Calculated properties

| compound | symmetry | system | theory | surface energy [J/m2] |
|---|---|---|---|---|
| YNbSi(100) surface | I4/mmm, No. 139 | 3.9 Å thick film | DFT-r2SCAN | 1.81 |